Computed values

## Ba4BiSe2 in I41/amd, Y substituting for Ba, 1 in 16
TM results
remark: doubtful: it includes the strain energy of another functional's geometry
energy of substitution: 1.10 eV

## In2Ga2PAs3 in Amm2, Al substituting for In, 1 in 8
SevenNet-l3i5 (machine-learned potential) results
energy of substitution: -0.60 eV

## In$_2$SbBi in P$\bar{4}$m2, thallium dopant on an indium site ($\mathrm{Tl_{In}}$), 1 out of 16
PET-MAD-S 1.6 (machine-learned potential) results
energy of substitution: 0.60 eV

## TaSi$_2$ in P3$_2$12, platinum dopant on a silicon site ($\mathrm{Pt_{Si}}$), 1 out of 18
r²SCAN results
energy of substitution: 0.57 eV

## In$_5$AlAs$_6$ in Pm, silicon dopant on an indium site ($\mathrm{Si_{In}}$) (site 5 of 5), 1 out of 10
GGA-PBEsol results
remark: doubtful
energy of substitution: 0.90 eV

## ZnAs$_2$ in P2$_1$/c, lead dopant on a zinc site ($\mathrm{Pb_{Zn}}$) (site 2 of 2), 1 out of 8
MS1 results
remark: doubtful: it includes the strain energy of another functional's geometry
energy of substitution: 1.54 eV

## hexagonal Ga2S3 in P61, Cd substituting for Ga (site 2 of 2), 1 in 12
HSE results
energy of substitution: 1.30 eV

## Ge8SSe3Te4 in Pm, Bi substituting for Te (site 4 of 4), 1 in 8
MACE-MPA-0 (machine-learned potential) results
remark: doubtful: it includes the strain energy of another functional's geometry
energy of substitution: 1.02 eV

## alpha-Zn$_3$BPO$_7$, sulfur dopant on an oxygen site ($\mathrm{S_{O}}$) (site 1 of 9), 1 out of 28
GGA-PBEsol results
energy of substitution: 2.96 eV

## Y$_2$ScIn$_3$Se$_6$ in C2/m, cadmium dopant on an indium site ($\mathrm{Cd_{In}}$) (site 2 of 2), 1 out of 12
r²SCAN results
energy of substitution: 0.75 eV

## InGaZnO4 in R3m, Ta substituting for Zn, 1 in 4
HSE results
remark: doubtful
energy of substitution: 1.80 eV

## Co$_3$Si in P6$_3$/mmc, rhenium dopant on a cobalt site ($\mathrm{Re_{Co}}$), 1 out of 18
PET-OMat-S (machine-learned potential) results
energy of substitution: 0.69 eV